Ba3SrZr2S4Te4 [Amm2]; DFT (r2SCAN); alloy formation enthalpy from the I4/mmm parent compounds Ba2ZrS2Te2 and Sr2ZrS2Te2: 2.740 meV atom⁻¹
BaSrZrS2Te2 [Cmcm]; hybrid DFT (HSE06) (remark: doubtful: the cell and its end members may not have kept one structure); alloy formation enthalpy from the I4/mmm parent compounds Ba2ZrS2Te2 and Sr2ZrS2Te2: 3.571 meV atom⁻¹